Calculated properties

bare TiN(100), surface Ti atom (bonded to 5 N, and to N of the adsorbate; 0.2 Å above the adsorbate-free surface's top heavy atom) beside the adsorbed product of the step SiH3(NiPr2) → SiH3* + NiPr2*, coverage 0.86 per nm²; r2SCAN+rVV10 (remark: the product may have lower forms); length of the shortest titanium–nitrogen bond: 2.10 Å; longest Ti–N bond: 2.37 Å; bond length between surface Ti and adsorbate N: 1.95 Å